DFT results

1. PH3 adsorption on the bare tetragonal-phase SrTiO3(001) slab, SrO termination, coverage 0.83 per nm², intact: r2SCAN+rVV10 (remark: the real surface's reconstruction is left out) d_min(P_ads-Sr_surf) 3.31 Å, largest change in P–H bond distance upon adsorption 0.011 Å